The reaction F* + Hf(MeCp)2Me(OMe) → OMe* + Hf(MeCp)2MeF (Hf(MeCp)2Me(OMe) = methoxo(methyl)bis(methylcyclopentadienyl)hafnium) on amorphous HfO2 bearing 6.7 fluorine atoms per square nanometer (1.19 nm² cell, gas at 10 Pa) was studied in transition-state theory on rev-vdW-DF2//r2SCAN+rVV10 (remark: this method missed its lab check on sticking probabilities; one patch of a glass that a learned potential made; the saddle may be that of another motion; the slab has a lower form), where its Arrhenius activation energy of the surface reaction starting from the adsorbed state at 250 °C equals 0.78 eV, its log10 k_fwd (k_fwd in s⁻¹, adsorbed reactant) at 250 °C equals 4.8, its log k_b (base 10, backward reaction, s⁻¹) at 250 °C equals 8.4 and its log10 of the reactive sticking coefficient at 250 °C equals -1.8.